| Crystal | Theory | Result |
|---|---|---|
| single lead atom migrating along the O–Si⁴⁺–O linkage around site 35 (Si–O–Si angles 150° and 153°) at the model A Si(110)–SiO2 interface subjected to +2.0% strain | HSE | formation energy referenced to the atom in crystalline Si 1.94 eV; reaction energy of the hop 0.301 eV |
| O_ads on Ru(0001) covered with one monolayer of Pt and then dosed with 1000 L of O2 at 250 K | kinetic Monte Carlo on r2SCAN (VASP) | oxygen coverage 0.00 ML |
| oxygen on a monolayer of Sc on Al on Sc(0001) at -2.5% strain | PET-MAD (a learned potential) | E_ads(O) at 1/4 ML -7.75 eV; differential O adsorption energy from 1/4 to 1/2 ML -7.30 eV; energy of adsorption of additional oxygen from 1/2 up to 1 monolayer coverage -7.36 eV; perpendicular O vibrational frequency at 1/4 ML 407 cm-1 |
| O_ads on W(110) covered with one monolayer of Mo and then dosed with 30 L of O2 at 400 K | kinetic Monte Carlo on BEEF-vdW (VASP) | oxygen coverage 0.95 ML |